First-principles data

RPBE at r2SCAN's lattice predicts that Si on Hf's site next to interstitial O in monoclinic HfO2 (space group P21/c) (charge -2, at a 3-fold site of O, C1 symmetry, local vibrational mode: the highest of 3, mainly a stretch of O-Si) (remark: its lab check passed, but had no case like this) has a mode frequency (harmonic) of 951 cm^-1.
r2SCAN+rVV10 predicts that a gain peak (mostly the antisymmetric Ge-H stretch of GeH3 bonded to Ge) in the infrared difference spectrum (after less before, reacting groups only, field normal to the surface, 20 cm-1 line width) of the step Ge2H6(g) → GeH3* + GeH3* (at neighbouring atoms of two dimers in one row (bare Ge and bare Ge)) on otherwise H-covered Si(001)-2×1 (2.4 nm² cell) (remark: the product may have lower forms) has a harmonic normal-mode frequency of 2148 cm^-1.
RPBE at r2SCAN's lattice gives a boron dopant on a silicon site complexed with a titanium dopant on a silicon site in β-Si3N4 (space group P63/m) (charge -1, Cs symmetry, local vibrational mode: the 2nd highest of 3, in a phonon gap) (remark: its lab check passed, but had no case like this) a mode frequency (harmonic) of 822 cm^-1.
PBEsol predicts that the band of the Si-O stretch of OH bonded to Si (mixed with the motion of the slab's own bonds; one mode per cell) at the reacting site after the step O-HfCl3* + NH3 → O-HfCl2(NH2)* + HCl (earlier: HfCl4 binds at O-H and loses Cl as HCl) on α-cristobalite SiO2(101) surface with 4.9 single silanol groups per nm² (in-plane cell area of 1.6 nm²) (remark: such values missed their lab check in r2SCAN+rVV10; the product may have lower forms) has a harmonic normal-mode frequency of 958 cm^-1.
r2SCAN+rVV10 gives a gain peak (mostly the antisymmetric C-H stretch of CH3 bonded to C; the lower in wavenumber of 2 such) in the infrared difference spectrum (after less before, reacting groups only, field normal to the surface, 20 cm-1 line width) of the step O-H* + Hf(MeCp)2Me(OMe) → O-Hf(MeCp)2(OMe)* + CH4 on hydroxylated α-Al2O3(0001) surface with 15.3 bridging OH groups per nm² (in-plane cell area of 1.4 nm²) (remark: such values missed their lab check in r2SCAN+rVV10; the product may have lower forms) a harmonic normal-mode frequency of 3043 cm^-1.
rev-vdW-DF2 predicts that the band of the Si-H stretch of SiH2 bonded to Ge and Si (2 modes per cell) at the reacting site after the step Si2H6(g) → Si2H5* + H* (at two bonded surface atoms (bare Ge and bare Ge)) on otherwise H-covered Ge(110) (1.4 nm² cell) (remark: the product may have lower forms) has an intensity-weighted harmonic frequency ΣI_iω_i/ΣI_i of 2091 cm^-1.
ωB97X-D3(BJ) gives gaseous TeOBr2⁺ (doublet, cation of: dibromooxotellurium) a harmonic frequency ω_1 (of 6 modes, lowest first) of 96 cm^-1, a harmonic frequency ω_2 (of 6 modes, lowest first) of 117 cm^-1, a harmonic frequency ω_3 (of 6 modes, lowest first) of 160 cm^-1, a harmonic frequency ω_4 (of 6 modes, lowest first) of 303 cm^-1, a harmonic frequency ω_5 (of 6 modes, lowest first) of 306 cm^-1 and a harmonic frequency ω_6 (of 6 modes, lowest first) of 641 cm^-1.
HSE06 at r2SCAN's lattice gives an iron dopant on a gallium site complexed with a silicon dopant on a gallium site in wurtzite GaN (charge +1, C1 symmetry, local vibrational mode: the 2nd highest of 7) (remark: may lie within the host's longitudinal optical band) a mode frequency (harmonic) of 783 cm^-1.
ωB97X-D3(BJ) predicts that gaseous CHBrI⁺ (singlet, cation of: bromoiodomethyl radical) has a harmonic frequency ω_1 (of 6 modes, lowest first) of 182 cm^-1, a harmonic frequency ω_2 (of 6 modes, lowest first) of 633 cm^-1, a harmonic frequency ω_3 (of 6 modes, lowest first) of 804 cm^-1, a harmonic frequency ω_4 (of 6 modes, lowest first) of 902 cm^-1, a harmonic frequency ω_5 (of 6 modes, lowest first) of 1257 cm^-1 and a harmonic frequency ω_6 (of 6 modes, lowest first) of 3193 cm^-1.
RPBE at r2SCAN's lattice gives a magnesium dopant on a silicon site in 4H-SiC (4H polytype, charge -2, C3v symmetry, local vibrational mode: the 3rd highest of 4, mostly of atoms other than the defect's Mg, degenerate, in a phonon gap) (remark: its lab check passed, but had no case like this) a mode frequency (harmonic) of 694 cm^-1.
r2SCAN predicts that a carbon dopant on an oxygen site complexed with a carbon dopant on an oxygen site in ordered Hf0.5Zr0.5O2 (space group Pc) (polar orthorhombic phase, Hf and Zr in alternate (001) planes, charge +2, at a 3-fold site of O, C1 symmetry, local vibrational mode: the only one, mainly a stretch of C-C) (remark: its lab check passed, but had no case like this) has a mode frequency (harmonic) of 1897 cm^-1 and a harmonic frequency with both ¹²C atoms of the defect replaced by ¹³C of 1822 cm^-1.
ωB97X-D3(BJ) gives gaseous PdF3⁻ (singlet, anion of: palladium trifluoride) a harmonic frequency ω_1 (of 6 modes, lowest first) of 168 cm^-1, a harmonic frequency ω_2 (of 6 modes, lowest first) of 201 cm^-1, a harmonic frequency ω_3 (of 6 modes, lowest first) of 202 cm^-1, a harmonic frequency ω_4 (of 6 modes, lowest first) of 484 cm^-1, a harmonic frequency ω_5 (of 6 modes, lowest first) of 537 cm^-1 and a harmonic frequency ω_6 (of 6 modes, lowest first) of 540 cm^-1.